## AgZn2GaO4 (space group I-42m)
DFT (r2SCAN) results
remark: signs depend on the cell's orientation
piezoelectric charge constant (d14): -18.0 pC/N
piezoelectric charge constant (d36): -13.6 pC/N